DFT results

BaNb4O6 (P4/mmm), calcium dopant on a barium site (CaBa), site fraction 1/4
functional: DFT (PBEsol)
energy of substitution: 0.95 eV

Ti2Pt2NiCuAl2 (P-4m2), gallium dopant on a copper site (GaCu), site fraction 1/4
functional: AM05
remark: doubtful: it includes the strain energy of another functional's geometry
energy of substitution: 0.20 eV

ZrCo2BSi (I4mm), carbon dopant on a boron site (CB), site fraction 1/5
functional: GAM
remark: doubtful: it includes the strain energy of another functional's geometry
energy of substitution: 1.82 eV

beta′-Mg9Si5, indium dopant on a silicon site (InSi) (site 3 of 3), site fraction 1/10
functional: HSE06 hybrid DFT
remark: doubtful: it includes the strain energy of another functional's geometry
energy of substitution: 0.58 eV